Simulation summary

compound; case; functional; remark; result
mono-Cl-terminated Si(100)-(2×1) (one Cl bonded to each dimer atom); "etch step (*Si)GeCl3 + Cl(g) → *Si• + GeCl4(g) (Cl• breaking the last Ge-Si back bond, from the Ge side; once the site has reacted with 2 Cl2; Ge in place of the reacting Si atom), cell area 1.18 nm²"; transition-state theory on HSE06-D3(BJ)//r2SCAN+rVV10; "this method missed its lab check on barriers; a lower path may exist; includes the strain of a crowded layer; semilocal DFT tends to lower or remove radicals' barriers"; "base-10 logarithm of the forward rate constant in s⁻¹ at 25 °C, with the adsorbed state as the initial state 2.7; base-10 logarithm of the forward rate constant in s⁻¹ at 250 °C, with the adsorbed state as the initial state 6.8; base-10 logarithm of the forward rate constant in s⁻¹ at 600 °C, with the adsorbed state as the initial state 9.0"
otherwise H-terminated Si(001)-(2×1) with rebonded SB steps; reaction PH3(g) → PH2* + H* (dissociative adsorption) at two neighbouring rebonded atoms at a step's foot (bare Ge and bare Ge), surface supercell of 4.73 nm²; transition-state theory on r2SCAN+rVV10; this method missed its lab check on barriers; "base-10 logarithm of the rate constant (s⁻¹) at 400 °C, with the adsorbed state as the initial state 11.2; base-10 logarithm of the rate constant (s⁻¹) at 600 °C, with the adsorbed state as the initial state 11.4; base-10 logarithm of the rate constant (s⁻¹) at 800 °C, with the adsorbed state as the initial state 11.6; base-10 logarithm of the rate constant (s⁻¹) at 1000 °C, with the adsorbed state as the initial state 11.7"
α-cristobalite SiO2(101) with a single-silanol surface concentration of 4.9 × 10¹⁴ cm⁻²; "reaction O-InMe2* + NH2 → O-InMe(CH2)* + NH3 (hydrogen abstraction by a radical; following O-H* + InMe3 → O-InMe2* + CH4; the grafted In is bonded to one O and one OH of the surface), simulation cell of area 1.63 nm²"; transition-state theory on HSE06-D3(BJ)//r2SCAN+rVV10; "not checked against measurements; depends by tenths of an eV on whether the radical is hydrogen-bonded; depends on whether the radical takes a hydrogen bond"; log_10 k(300 °C) for barrier crossing by the adsorbed reactant (k in s⁻¹) 9.0
Ge(100)-2×1 with both atoms of every dimer capped by a single H; reaction Ge-H* + MoO2Cl2 → Ge-MoO2Cl* + HCl (ligand exchange on a hydrogen-ended surface), surface supercell of 1.28 nm²; transition-state theory on r2SCAN+rVV10; not checked against measurements; "base-10 logarithm of the rate constant (s⁻¹) at 300 °C, with the adsorbed state as the initial state 3.6; base-10 logarithm of the rate constant (s⁻¹) at 400 °C, with the adsorbed state as the initial state 5.0"
Si3N4 (amorphous, surface NH2: 4.3 nm⁻², surface NH: 4.3 nm⁻²); etch step (*N)2(*NH)Si(NH2) + HF(g) + HF(g) → (*N)(*NH)SiF(NH2) + *NH + HF(g) (HF breaking the Si-N back bond (to *N), with a second HF as the proton's relay), initial d(Si-N) = 1.71, 1.71, 1.81, 1.85 Å at the reacting Si, 1.81 Å bond broken, cell area 1.16 nm²; transition-state theory on HSE06-D3(BJ)//r2SCAN+rVV10; "r2SCAN+rVV10 missed its lab check on barriers; a higher saddle may lie on the way; a lower adsorbed state, with the proton already passed, may exist; a proton is already shared or passed in the adsorbed state; its edge-sharing tetrahedra may be unusually reactive; one patch of a glass that a learned potential made; one site of one small amorphous model; the surface is metastable, as it has a lower form"; "log10 of the forward rate constant (s⁻¹) at 25 °C, starting from the adsorbed reactant -14.4; log10 of the forward rate constant (s⁻¹) at 250 °C, starting from the adsorbed reactant -2.9; log10 of the forward rate constant (s⁻¹) at 600 °C, starting from the adsorbed reactant 3.3"
Rh(111) clean surface; "reaction Co(C5H5)(CO)* → Co(C5H5)* + CO* (further dissociation; following CoCp(CO)2 → Co(C5H5)(CO)* + CO*; the grafted Co is bonded to three Rh of the surface), surface supercell of 0.99 nm²"; transition-state theory on rev-vdW-DF2//r2SCAN+rVV10; "not checked against measurements; its electronic state is in doubt; r2SCAN+rVV10's magnetism here may be an artefact"; "lg(k/s⁻¹) at 100 °C 10.1; lg(k/s⁻¹) at 200 °C 10.9; lg(k/s⁻¹) at 300 °C 11.4; lg(k/s⁻¹) at 400 °C 11.8"
otherwise clean Si(001)-2×1, with one As atom just under the site; reaction H* + H* → H2(g) (recombinative desorption) at the two atoms of one dimer (Si-H and Si-H), 2.36 nm² cell; transition-state theory on RPBE//r2SCAN+rVV10; r2SCAN+rVV10 missed its lab check on barriers; "lg(k/s⁻¹) at 400 °C -4.4; lg(k/s⁻¹) at 600 °C -0.3; lg(k/s⁻¹) at 800 °C 2.3; lg(k/s⁻¹) at 1000 °C 4.1"
clean InP(110); "reaction Al(CH3)3(g) → Al(CH3)2* + CH3* (dissociative adsorption; Al(CH3)2 goes to the P atom and CH3 to the In atom) at two bonded surface atoms (bare In and bare P), 1.47 nm² cell"; transition-state theory on r2SCAN+rVV10; this method missed its lab check on barriers; "log_10 k(400 °C) for barrier crossing by the adsorbed reactant (k in s⁻¹) 10.0; log_10 k(550 °C) for barrier crossing by the adsorbed reactant (k in s⁻¹) 10.6; log_10 k(700 °C) for barrier crossing by the adsorbed reactant (k in s⁻¹) 11.1"